With transition-state theory on rev-vdW-DF2//r²SCAN+rVV10, we obtain for the reaction O-[C4H12NSi]* + Hf(NMe2)4 → O-Hf(NMe2)3* + [C4H12NSi]NMe2 (Hf(NMe2)4 = tetrakis(dimethylamido)hafnium) at a full inhibitor layer of bis(dimethylamino)dimethylsilane (bound by SiMe2(NMe2)2 + H* → SiC4H12N* + C2H7N; 2.1 per nm²) on amorphous SiO$_2$ with 4.1 OH per 100 Å² of surface (1.45 nm² cell, gas at 10 Pa) (remark: not checked against measurements; one patch of a glass that a learned potential made; the slab has a lower form; with estimated vibrations) a lg(r$_{net}$ / s⁻¹) per site, competing pathways excluded, T = 150 °C of -23.5, a lg(r$_{net}$ / s⁻¹) per site, competing pathways excluded, T = 250 °C of -19.8 and a lg(r$_{net}$ / s⁻¹) per site, competing pathways excluded, T = 350 °C of -17.2.